Crystal; Symmetry; Theory; Remark; ⟨dNN⟩ (Mn site, 4-fold coordination) [Å]
monoclinic AgMnAsS3; Cc; DFT-PBE; not the ground state; 2.424